First-principles data

According to r2SCAN+rVV10//rev-vdW-DF2, the reaction Rh(CH2CHCH2)(CO)2* + O* → Rh(CO)2* + CH2CHCH2O* on Rh(111) precovered with 7.9 O per nm² (1.01 nm² cell) (remark: the same calculation in rev-vdW-DF2 missed its lab check on clean surfaces' barriers; the layer rearranges into a higher form than its reference, and a lower one may exist; the barrier may be too high, as the path starts above the reactants' lowest state; the search may have missed a lower arrangement of the layer; the barrier may be too low, as DFT didn't follow the whole path; DFT didn't follow the whole path; the slab's lower magnetic state isn't used) has an E_a relative to separately adsorbed reactants of 2.66 eV.